DFT results

With a learned potential, on a structure that the potential relaxed and DFT didn't, we obtain for NaBaAlWO6 (Pc) a volume after relaxation with a machine-learning interatomic potential instead of DFT of 13.98 A^3/atom, a formation energy from a machine-learning potential on its own relaxed structure without DFT relaxation of -2.722 eV/atom and a MLIP energy above competing phases (MLIP-relaxed structure, no DFT relaxation) of 167 meV per atom.
With r²SCAN+rVV10, we obtain for RuVO5 (Pmm2) an enthalpy of formation of -1.67 eV/atom.
With r²SCAN+D4, we obtain for the (001) surface plane of Nb2WO5I6 (C2) a γ_surf of 0.25 J m⁻².
Calculations on CoScSe (Pnma) with r²SCAN+rVV10 yield an enthalpy of formation of -0.83 eV/atom.
With r²SCAN, we obtain for the (011) surface plane of ScRuIr5SnB (Imm2) a γ_surf of 2.21 J m⁻².
With G0W0 from r²SCAN, we obtain for CsScGeSe4 (I-4) (gap: G0W0, wavelength: 589, thickness: 500) a calculated target G0W0 bandgap for the scissors-shifted spectrum of 3.87 eV.
With r²SCAN+rVV10, we obtain for NbBi2Sb (P1) a net magnetic moment μ of 0.00 Bohr magnetons per atom.
With r²SCAN, we obtain for MgBe4CN2 (R-3m) a net magnetic moment μ of 0.00 Bohr magnetons per atom.
With r²SCAN, we obtain for LiBe4P3 (I4mm) an enthalpy of formation of -0.41 eV/atom.
With r²SCAN, we obtain for Al2B (Cmcm) a calculated bandgap energy of 0.00 eV.
Calculations on Cu2NbO3 (Pca21) with r²SCAN yield a V/N of 11.6 A^3/atom.
With a fit to the RPA's screening (on r²SCAN's bands), we obtain for AlPO4 (Imma) a range-separation parameter of 1.54 Å⁻¹.
Calculations on CaLa2Po4 (P2/m) with r²SCAN yield a ρ of 6.70 g cm⁻³, an energy relative to the most stable decomposition products of 45 meV per atom and a cohesive energy of 4.20 eV/atom.
Calculations on Mg2MnSnO6 (P6_3/mcm) with r²SCAN+U+rVV10 yield a V/N of 11.5 A^3/atom.
With r²SCAN+U, we obtain for HfMoO4 (C2/m) an enthalpy of formation of -2.92 eV/atom.
With r²SCAN, we obtain for YGaTiO5 (Pbam) a V/N of 11.3 A^3/atom.